Calculated properties

compound	space group	theory	remark	result
NaLuAs2O7	C2	HSE06+BSE	doubtful	binding energy of the lowest direct exciton 0.935 eV; energy of the lowest bright exciton 4.792 eV; refractive index at 589 nm with excitons 1.824
V4GeTe8	#216	SevenNet-l3i5 (machine-learned potential)	-	lowest optical phonon at the zone centre (negative if imaginary) 46.38 cm⁻¹